Calculated properties

At the optB88-vdW//rev-vdW-DF2 level, HCOOH on acac-precovered Ir(211) (1.6 acac/nm²) (1.82 nm² cell, acac: acetylacetonate) (remark: the same calculation in rev-vdW-DF2 missed its lab check on clean surfaces; the layer rearranges into a lower form than its reference; the search may have missed a lower arrangement of the layer; the clean surface's cell may differ in width) shows a change in adsorption energy from the clean surface (positive if weaker) of 0.08 eV.
At the HSE06 hybrid DFT level, the (La_{Hf} + H_{i}) complex in polar orthorhombic HfO2 (No. 29) (charge +1, spin 1/2, about C1 symmetry, nucleus: Hf with 7 O at 2.02 to 2.29 Å, 2.09 Å from the atom with the most spin) (remark: a lower, rearranged state exists; the electron may be partly the host's own) shows a net spin on the atom (in its Voronoi cell) of -0.011 electrons, a net s spin on the atom (in its PAW sphere) of -0.001 electrons and a net d spin on the atom (in its PAW sphere) of -0.011 electrons.
According to RPBE on r²SCAN geometries, Au migration by the vacancy mechanism in TiSi2 (Cmcm) (on Si's site, paired with a vacancy of Si, axes a < c < b) (remark: the same calculation in r2SCAN missed its lab check) has an activation energy of diffusion at a fixed vacancy concentration of 1.08 eV.
According to r²SCAN+rVV10, TaCl5 adsorbed on bare GaAs(110) (coverage 0.74 per nm², intact) has a deformation energy of the surface of 0.26 eV, a deformation energy of the adsorbate of 0.76 eV, an interaction energy of the deformed adsorbate and surface of -2.56 eV, a nonlocal dispersion term of the adsorption energy of -0.52 eV, a zero-point energy change on adsorption of 0.01 eV and a highest harmonic wavenumber of the adsorbate of 384 cm-1.
According to HSE06 on r²SCAN geometries, a Zn atom (bonded to 5 O; 3.55 Å from the defect) at interstitial H (charge -1; as a hydroxyl; nearest metals Zn at 2.4 Å, Zn at 2.4 Å, In at 2.6 Å, Zn at 2.7 Å and In at 2.9 Å) in amorphous oxide of In and Zn in the atomic ratio 1:5 (remark: such values missed their lab check; a learned potential made the glass; it may ionize in a larger cell; metals trap two of the electrons, and in HSE06 such forms are almost never as stable as charge +1) has a quadrupole coupling C_Q of ⁶⁷Zn of -16.8 MHz.
At the HSE06 on r²SCAN geometries level, an In atom (bonded to 5 O; 3.43 Å from the defect) at an O vacancy holding two H (charge +2; as one H on metal and a hydroxyl; the missing O was bonded to 3 In and 1 Ga; nearest metals Ga at 1.8 Å, In at 2.2 Å, In at 2.5 Å, In at 2.8 Å and In at 3.6 Å) in amorphous In-Ga-Zn-O (In:Ga:Zn = 10:1:1) (remark: such values missed their lab check, which had only other elements; a learned potential made the glass; includes a lasting rearrangement of the glass; the sign means little, as η is near 1) shows a quadrupole coupling C_Q of ¹¹⁵In of 177 MHz.
At the r2SCAN meta-GGA level, Co_{In} in bixbyite In2O3 (indium site having 6 oxygen neighbours, mean distance 2.18 Å, excess of spin-up over spin-down worth 3 μB at charge +1 and 4 μB at charge 0, charge +1 relaxed to a metastable form) (remark: a lower electronic state was found; the spin is unsure; such barriers missed their lab check, and real ones can be far lower) shows a Marcus capture barrier (electron capture at charge +1) of 0.02 eV.
At the HSE06 hybrid DFT level, Al on P's site in free-standing monolayer phosphorene (remark: not checked against measurements) shows a formation energy when neutral (from fcc Al and black P) of 0.29 eV and a formation energy when neutral (with P from the monolayer itself and the rest from the elements) of 0.30 eV.
According to LAK on r²SCAN geometries, an O atom (bonded to 1 In, 1 Ga and 1 Zn; 3.39 Å from the defect) at an O vacancy (charge 0; the missing O was bonded to 2 Ga and 1 Zn; nearest metals Ga at 1.5 Å, Zn at 1.8 Å, In at 2.5 Å, Ga at 3.0 Å and Zn at 3.2 Å) in amorphous In-Ga-Zn oxide (In:Ga:Zn = 2:3:1) (remark: such values missed their lab check; a learned potential made the glass) has a quadrupole coupling C_Q of ¹⁷O of 1.71 MHz.
According to DD-PBE0 on HSE06 geometries, the (B_{Al} + S_{N}) complex in AlN (charge 0, spin 1/2, about Cs symmetry, nucleus: B with 3 N at 1.60 to 1.61 Å, part of the defect and with the most spin) (remark: this charge is never the stable one) has an isotropic ¹¹B hyperfine coupling a of 88.7 MHz, an axial ¹¹B hyperfine coupling b (A∥ = a + 2b) of 33.3 MHz, a quadrupole coupling eQVzz/h of ¹¹B of 0.12 MHz and a net spin on the atom (in its Voronoi cell) of 0.472 electrons.
According to DFT (PBEsol), the band of the O-H stretch of weakly hydrogen-bonded OH bonded to Si (the higher in wavenumber of 2 such; 2 modes per cell) at the reacting site after the step Sn-O-H* + HfCl4 → Sn-O-HfCl3* + HCl (earlier: SnCl4 binds at O-H and loses Cl as HCl, then H2O replaces the grafted group's Cl with OH, releasing HCl (three times)) on α-cristobalite SiO2(101) with 4.9 single silanols per nm² (1.6 nm² cell) (remark: not checked against measurements; the product may have lower forms; rough, from few k-points) has an infrared intensity (per cell, summed over both in-plane directions) of 550 km/mol.
At the HSE06-D3//r²SCAN+rVV10 level, GeH4 on a Ge(100)-(2×1) slab whose dimer atoms each carry one H (0.78 intact molecules per nm²) (remark: not checked against measurements) shows an adsorption energy (negative if bound) of -0.32 eV.
At the RPBE//rev-vdW-DF2 level, the reaction SiCl2CH2CHCH2* → CH2CHCH2* + SiCl2* on Co/Si-terminated CoSi2(110) shows an activation barrier from the adsorbed reactant of 1.11 eV.
At the r²SCAN+rVV10 level, the etch step (*Sb)2(*SbH)GaCl → the surface without it + GaCl(g) (GaCl leaving; once the site has reacted with 1 HCl) on bare GaSb(110) (1.58 nm² cell) (remark: not checked against measurements; it's only for a move to another site; the saddle may be that of another motion) shows an activation barrier of 1.95 eV, a reverse barrier (from the adsorbed products) of 0.88 eV and an overall barrier (largest rise from any state to a later one, desorption included) of 2.18 eV.
At the r²SCAN+rVV10 level, a Hf atom (bonded to 4 N, and to O of the surface) of intact adsorbed Hf(NEtMe)4 on bare MgO(100) (coverage 0.71 per nm²) shows a shortest bond length Hf-N of 2.10 Å, a longest bond length Hf-N of 2.16 Å, a bond length Hf-O (to the surface) of 2.24 Å and a height above the adsorbate-free surface's top heavy atom of 2.6 Å.
According to rev-vdW-DF2, HCHO adsorbed on Mo(110) precovered with 6.2 Br per nm² (1.12 nm² cell) (remark: this method missed its lab check on clean surfaces) has an adsorption energy (negative if bound) of -1.75 eV and a change in adsorption energy from the clean surface (positive if weaker) of 0.65 eV.